Simulation summary

r2SCAN on r2SCAN+rVV10 geometries predicts that one Ne atom in bond-switching model of amorphous SiO₂ at normal density (lowest-energy site in one cell, centered 3.09 Å from the nearest atom of the pristine glass, shortest contact Ne–O 3.09 Å) (remark: not checked against measurements; the glass is a bond-switching model) has a solution energy (relative to the free gas, negative if bound) of -0.07 eV.

ωB97M-V//ωB97X-D3(BJ) gives gaseous CoO2 (name: cobalt dioxide) (remark: not checked against measurements; a ground state's spin is unsure; spin-contaminated) a vertical ionization potential of 10.67 eV, a vertical electron affinity (VEA) of 3.05 eV and an adiabatic electron affinity EA_ad of 3.20 eV.

PBE0-D3(BJ)//ωB97X-D3(BJ) predicts that the gas-phase DEA reaction C₂F₅CH₂OH + e⁻ → CF₃CF₂CH₂O⁻ + H (parent molecule: 2,2,3,3,3-pentafluoro-1-propanol) (remark: not checked against measurements) has a thermochemical threshold at 0 K of 1.83 eV.

rev-vdW-DF2 predicts that atomic F adlayer on Al/Ni-terminated NiAl(110) (in-plane cell area 0.94 nm²) has a work function at an adsorbate density of 1.1 nm⁻² of 5.39 eV and an average QTAIM (Bader) charge per adsorbate at 1.1 nm⁻² of -0.88 e.

transition-state theory on optB88-vdW//r2SCAN+rVV10 predicts that the reaction thiophene → C4H3S* + H* (by C-H scission, on the surface's metal atoms) on bare TiN(100) (1.16 nm² cell, gas at 10 Pa) (remark: r2SCAN+rVV10 missed its lab check on sticking probabilities) has an Arrhenius activation energy of the surface reaction starting from the adsorbed state at 250 °C of 1.61 eV, a log10 of the first-order rate constant for reaction of the adsorbed species, in s⁻¹, at 250 °C of -0.7, a log kb (base 10, backward reaction, s⁻¹) at 250 °C of 5.6 and a log10 of the probability of reaction per gas-surface collision at 250 °C of -9.1.

hybrid DFT (HSE06) gives interstitial Cr diffusion in ordered Hf₀.₅Zr₀.₅O₂ (Pc) (an ordered alloy, path: the lowest for long-range travel along one line, charge 0) (remark: a change of spin could lower the barrier; a rival form or path lies close; not checked against measurements) a volume of migration, defined as +∂Em/∂p of 7.2 Å3.

scalar-relativistic ωB97M-V gives an isolated neutral Rh–Te atom pair (b = 0 trajectory on the lowest electronic state found, as a function of relative translational energy) (remark: not checked against measurements) a r_min(E = 1000 eV) of 0.715 angstrom and a r_min(E = 3000 eV) of 0.516 angstrom.

hybrid DFT (HSE06) gives a single oxygen atom adsorbed on a suspended GaSe monolayer (remark: the same atoms are lower as another defect; such sites, shapes and spins missed their lab check) a z(O) − z(outer atomic plane), charge state q = -1 of 0.45 angstrom, a Bader charge of O for the defect in charge state -1 of -1.15 e, a net spin magnetic moment (q = -2) of 0.0 μ_B, a dNN(O–Se), q = -2 of 1.78 angstrom, a z(O) − z(outer atomic plane), charge state q = -2 of 0.39 angstrom and a Bader charge of O for the defect in charge state -2 of -1.13 e.